Computed values

| crystal | method | remark | reaction enthalpy at 298 K [eV] |
|---|---|---|---|
| reaction Mo((CH3)3CN)2(N(CH3)2)2(g) + 9 CH3CH2OH(g) → Mo(s) + 9 CH3CHO(g) + 2 N2(g) + 12 CH4(g) | ωB97M(2) with measured sublimation enthalpies | the same calculation in ωB97M-V missed its lab check | -1.71 |
| reaction RuCp2(g) + 9 O2(g) → Ru(s) + 8 CO2(g) + 2 CO(g) + 5 H2(g) | ωB97M(2) with measured sublimation enthalpies | the same calculation in ωB97M-V missed its lab check | -36.20 |